## amorphous phase of In-Ga-Zn-O with 1:2:1 cation stoichiometry, O atom (bonded to 2 In, 1 Ga and 1 Zn at 1.95 to 2.27 Å), defect-free, melt-quenched sample 2
HSE06 on r2SCAN geometries results
remark: such values missed their lab check; a learned potential made the glass; the sign means little, as η is near 1
quadrupole coupling C_Q of ¹⁷O: -1.96 MHz

## corundum (Al2O3), Ru at an interstitial site (Ru_i), μ_tot(q = +2) = 0 μB, μ_tot(q = +1) = 1 μB
r2SCAN results
mass-weighted displacement ΔQ between the charge states (+2/+1): 1.61 amu^½ Å
largest displacement of an atom between the charge states (+2/+1): 0.19 Å